When *SiH₂Cl₂ → *SiH₂Cl + *Cl on the Ni/Si-terminated NiSi(111) facet is calculated with harmonic transition-state theory on rev-vdW-DF2 (remark: this method missed its lab check on barriers; the saddle is mainly another motion than the bond's breaking; further bonds break past the saddle), the log10 of the forward rate constant in s⁻¹ at 200 °C is 8.8, the log10 of the forward rate constant in s⁻¹ at 300 °C is 9.3, the log10 of the forward rate constant in s⁻¹ at 400 °C is 9.7, the log10 of the reverse rate constant in s⁻¹ at 300 °C, per site at unit coverages is -1.9 and the log10 of the reactive sticking probability at 300 °C is -3.2. When the reaction SiHCl3(g) → SiHCl2* + Cl* (dissociative adsorption; the two halves go to the two atoms of one dimer) at whichever two nearby dimer atoms give the lowest path (bare Si and bare Si) on adsorbate-free Si(001)-(2×1) strained biaxially by +3.0% in the surface plane (2.51 nm² simulation cell) is calculated with HSE06-D3(BJ)//r²SCAN+rVV10 (remark: not checked against measurements), the adsorption energy of the reactant before it reacts (negative values mean binding) is -0.52 eV and the energy change on going from the separated reactants to the product is -2.67 eV. When an Al_In center in zinc-blende indium arsenide (F4̄3m) (neutral charge state) is calculated with HSE06 (partly with r²SCAN force constants) + T-matrix and Boltzmann transport (remark: the same calculation in r2SCAN missed its lab check), the κL at 300 K with 1 × 10¹⁷ defects/cm³ is 27.2 W m-1 K-1, the κ_lat(300 K) at a defect concentration of 1×10¹⁸ cm⁻³ is 27.2 W m-1 K-1, the lattice thermal conductivity κl (300 K, 1e19 defects/cm³) is 26.3 W m-1 K-1, the κph (T = 300 K, N_def = 1 × 10²⁰ cm⁻³) is 20.9 W m-1 K-1 and the 300 K lattice thermal conductivity at a defect density of 1E21 cm-3 is 10.1 W m-1 K-1. When a Ga atom (bonded to 4 O at 1.81 to 1.86 Å) in low-density amorphous structure of InGaZnO₄ at 5.53 grams per cubic centimetre (non-defective cell, melt-quench realization 6) is calculated with r²SCAN with semicore states (remark: such values missed their lab check; a learned potential made the glass), the ⁷¹Ga NMR quadrupolar coupling parameter C_Q is 8.2 MHz. We ran r²SCAN-D4/SMD//B3LYP-D4 on water-induced silicon–nitrogen bond rupture in a cluster model of polysilazane or hydrogen-rich nitride, SiH₂(NH₂)-NHSiH₃, in aqueous media (model with 3 extra explicit waters, reacting associatively in pure water) (remark: this method missed its lab check; in ωB97M-V/SMD it lies below a neighboring minimum, so is no barrier from that side) and found that its free energy of the H-transfer transition state TS3 relative to the isolated reactants at 25 °C is 4.6 kJ/mol. We ran r²SCAN+rVV10 on a 3-atom Rh cluster on Si0.5Ge0.5(100)-(2×1), with one H on each dimer atom (lowest form found, including any reaction with the surface) (remark: an atom lies within the surface; it reacts with the surface, and a lower structure may well be missing) and found that its r_min(Rh-Rh) within the cluster is 2.72 Å, its minimum distance to surface H atoms is 1.70 Å, its Σq_Bader over the cluster atoms is -2.60 e, its Σm_Hirshfeld over the cluster atoms (spin only) is 0.3 μB and its E_adh, frozen free-cluster reference (positive = bound) is 11.56 eV. We ran rev-vdW-DF2 on r²SCAN+rVV10 geometries on one Kr atom in hydrogenated amorphous silicon carbonitride (a-SiCN:H, 39 at.% H, Si₃₆N₂₂C₂₈H₅₄ cell) (bottleneck of one cell, d(center–nearest atom) = 2 Å in the unperturbed host, guest–host d_min = 2.26 Å for Kr···H) (remark: not checked against measurements; the glass is a bond-switching model) and found that its permeation barrier (highest point on the lowest-barrier path through the glass, relative to the free gas) is 1.00 eV and its overall diffusion barrier along the optimal minimum-energy path (MEP) through the glass, referenced to the lowest-energy site is 0.96 eV. We ran r²SCAN+rVV10//rev-vdW-DF2 on CN adsorbed on the Ru(0001) surface with 3.9 preadsorbed CN per nm² (periodic surface cell of 1.02 square nanometres) (remark: the same calculation in rev-vdW-DF2 missed its lab check on clean surfaces) and found that its formation energy w.r.t. CH₄(g) + NH₃(g) + H₂(g) is 2.40 eV and its ΔΔE_ads vs. clean surface (positive = weaker binding) is 0.59 eV. When an IrAl(110)/FE-Hf₀.₅Zr₀.₅O₂(001) (Pca2_1)/IrAl(110) junction at zero bias (short circuit) (8 cation planes in the ordered alloy film, lattice mismatch taken up by straining the CsCl-type IrAl, sharp-interface monodomain model, polarization relative to the cubic fluorite parent) is calculated with TASK on r²SCAN+rVV10 geometries (remark: the same calculation in HSE06 missed its lab check), the φBn at the interface where P points from the electrode into the film is 2.63 eV, the electron Schottky barrier height with polarization pointing toward the interface is 2.63 eV, the p-type Schottky barrier with polarisation pointing away from the interface is 2.73 eV and the Φp (P pointing toward the interface) is 2.73 eV. We ran r²SCAN ΔSCF on r²SCAN+rVV10 geometries on a surface C atom (bonded to 3 Si, and to O of the adsorbate; 0.5 Å below the adsorbate-free surface's top heavy atom) beside adsorbed atomic O on (0001)-oriented 4H-SiC with all top-layer Si atoms capped 1:1 by H (θ = 1.02 nm⁻²) (remark: at best metastable, as a reacted form is lower; a bond of the surface opens) and found that its BE(C 1s) relative to E_vac of the surface prior to adsorption (single-line experimental calibration) is 289.40 eV, its C 1s core-level shift with respect to the substrate line is 1.43 eV, its C 1s XPS shift due to initial-state effects, measured from the substrate's own peak is 1.18 eV and its screening component of the substrate-referenced carbon 1s binding-energy shift is 0.25 eV. When nitrogen substituting for oxygen in amorphous indium gallium zinc oxide (In:Ga:Zn = 1:1:4) (parent site O, CN = 3: Ga 1.82 Å, Zn 1.90 Å, Zn 1.94 Å, Fermi level: CBM, references: ½N₂, ½O₂) is calculated with HISS (remark: a learned potential made the glass; not checked against measurements, and a related check on crystals missed; one site in one model), the energy required to form the defect in charge state +1 is 5.96 eV and the energy required to form the defect in charge state -1 is 3.92 eV. When the reaction NH2(surface) + 1/2 Cl2(g) → Cl(surface) + 1/2 N2(g) + H2(g) on AlN (0001) face bearing NH₃ on one in four first-layer Al atoms and NH₂ on all the others, once Cl has displaced 9.0 NH₂/nm² (in-plane supercell area: 1.00 nm2) is calculated with r²SCAN+rVV10 (remark: not checked against measurements; the polar slab has an unscreened field), the avg. reaction energy, zero to current coverage is -0.68 eV. When a single Cu adatom at an A-type step on Cu(111) with Ti in every other edge site is calculated with transition-state theory on RPBE with PBEsol's prefactor (remark: the same calculation in r2SCAN+rVV10 missed its lab check on barriers; the added element's arrangement is assumed; the prefactor is assumed, and may be tenfold off; only a scale, as the barrier is under 3 kT), the rate constant k(250 °C) per path for descent of the step by the exchange mechanism is 1.6e+11 s⁻¹ and the rate constant k(400 °C) per path for descent of the step by the exchange mechanism is 2.8e+11 s⁻¹. We ran r²SCAN on r²SCAN+rVV10 geometries on one triplet O2 molecule in low-density non-crystalline SiO₂ (lowest-energy site in one cell, centered 3.14 Å from the nearest atom of the pristine glass, shortest O–O contact 3.15 Å) (remark: not checked against measurements; the glass is a bond-switching model; the search can miss sites where the gas takes an electron or reacts) and found that its incorporation energy E_inc (free-gas reference, negative means bound) is -0.09 eV. When gaseous LaBr2(NH2)⁺ (doublet, cation of: amidodibromolanthanum) is calculated with ωB97X-D3(BJ), the maximum Hirshfeld atomic spin population for Br is 0.18 and the Hirshfeld spin population of the amido group is 0.82. We ran HSE06 (relaxed in HSE06) on fluorine substituting for oxygen in amorphous indium gallium zinc oxide (In:Ga:Zn = 2:1:1) (on O site, pre-defect bond distances to Ga/In/In = 1.87/2.10/2.25 Å) (remark: a learned potential made the glass; not checked against measurements; one site in one model) and found that its (1-/1+) thermodynamic transition level below the conduction band edge is -0.92 eV.